Computed values

## Cu3Au-type Ni3In, uniaxial [110] strain of +2%
r2SCAN results
lowest zone-center optical phonon frequency (negative if imaginary): 129.1 cm⁻¹

## Nb2MoZn (P4/mmm)
PBEsol results
lowest zone-center optical phonon frequency (negative if imaginary): 139.6 cm⁻¹
phonon contribution to the basal-plane electrical resistivity at 300 K: 15.21 μΩ-cm
c-axis resistivity due to electron-phonon scattering at 300 K: 20.54 μΩ-cm
electron-phonon coupling strength λ: 0.290
conduction-electron mean free path at 300 K: 9.291 nm

## BaCaZnBi2 (Cmc21, no. 36), ε_biax = +1.5% in the (001) plane, all other strains zero
r2SCAN results
lowest zone-center optical phonon frequency (negative if imaginary): 41.68 cm⁻¹

## MoRu3 (P63/mmc, no. 194)
PBEsol results
lowest zone-center optical phonon frequency (negative if imaginary): 124.3 cm⁻¹

## V5Mo2 (I4/mmm, no. 139), P = 2.5 GPa
r2SCAN results
lowest zone-center optical phonon frequency (negative if imaginary): 26.40 cm⁻¹

## In5GaS8 (I-4), -1% uniaxial strain along [110]
PET-OMAD-S (machine-learned potential) results
lowest zone-center optical phonon frequency (negative if imaginary): 31.40 cm⁻¹

## Zr2PdAu3Al2 (P3m1, no. 156)
MACE-MPA-0 (machine-learned potential) results
lowest zone-center optical phonon frequency (negative if imaginary): 54.94 cm⁻¹

## MoIr (Cmmm, no. 65)
PBEsol results
lowest zone-center optical phonon frequency (negative if imaginary): -87.82 cm⁻¹

## HfMoSn2S8 (C2/m), at 1 GPa
r2SCAN results
lowest zone-center optical phonon frequency (negative if imaginary): -71.68 cm⁻¹

## HgZn3S2Se2 (Pm, no. 6), uniaxial [100] strain of +1%
HSE06 results
lowest zone-center optical phonon frequency (negative if imaginary): 35.19 cm⁻¹

## NbAu3 (P4/mmm, no. 123)
PET-MAD-S 1.6 (machine-learned potential) results
lowest zone-center optical phonon frequency (negative if imaginary): 50.25 cm⁻¹

## MgWS4 (P2/c, no. 13), (100) plane strained biaxially by -3%
PET-MAD-S 1.6 (machine-learned potential) results
lowest zone-center optical phonon frequency (negative if imaginary): 52.50 cm⁻¹

## BaCaNi (P21/m, no. 11)
PBEsol results
lowest zone-center optical phonon frequency (negative if imaginary): 51.00 cm⁻¹

## CuIr3 (Cmmm, no. 65), uniaxial [100] strain of +2.4%
PET-OMat-S (machine-learned potential) results
lowest zone-center optical phonon frequency (negative if imaginary): 12.26 cm⁻¹

## RbBeSb (P-6m2, no. 187)
r2SCAN results
lowest zone-center optical phonon frequency (negative if imaginary): 70.72 cm⁻¹
c-axis lattice thermal conductivity at 300 K: 2.447 W/m-K

## RbAlIn2I6 (R3, no. 146)
PBEsol results
lowest zone-center optical phonon frequency (negative if imaginary): 22.00 cm⁻¹
average electronic part of the relative permittivity: 4.954
static refractive index n(0) averaged over directions: 2.226

## La2Co2I (P-6m2, no. 187)
PBEsol results
lowest zone-center optical phonon frequency (negative if imaginary): 55.49 cm⁻¹
phonon contribution to the basal-plane electrical resistivity at 300 K: 71.59 μΩ-cm
c-axis resistivity due to electron-phonon scattering at 300 K: 2543 μΩ-cm
electron-phonon coupling strength λ: 0.454
conduction-electron mean free path at 300 K: 2.924 nm

## Cu4PtAl5 (P4/mmm, no. 123)
MACE-MPA-0 (machine-learned potential) results
lowest zone-center optical phonon frequency (negative if imaginary): 61.65 cm⁻¹

## Ga3Al3TeSe2S3 (P31m, no. 157), (0001) plane strained biaxially by -2%
rVV10 results
lowest zone-center optical phonon frequency (negative if imaginary): 64.45 cm⁻¹

## Nb2Se (P4/nmm, no. 129)
rev-vdW-DF2 results
lowest zone-center optical phonon frequency (negative if imaginary): 51.81 cm⁻¹

## SiO2 (silicon(IV) oxide) (C2, no. 5), uniaxial [100] strain of -0.75%
r2SCAN results
lowest zone-center optical phonon frequency (negative if imaginary): 46.89 cm⁻¹
average electronic part of the relative permittivity: 1.978
static refractive index n(0) averaged over directions: 1.406
measured: unstrained SiO2 (amorphous): electronic permittivity = 2.13, refractive index = 1.46 (glass)

## Sc3In3GaN7 (R3m), -1% biaxial strain in the (0001) plane
r2SCAN results
lowest zone-center optical phonon frequency (negative if imaginary): 67.67 cm⁻¹
average electronic part of the relative permittivity: 8.681
static refractive index n(0) averaged over directions: 2.946

## MgWSe4 (P2/c, no. 13)
PBEsol results
lowest zone-center optical phonon frequency (negative if imaginary): 33.21 cm⁻¹

## rhombohedral Bi2Te3 (R-3m), +3% uniaxial strain along [11-20]
rev-vdW-DF2 results
lowest zone-center optical phonon frequency (negative if imaginary): 40.50 cm⁻¹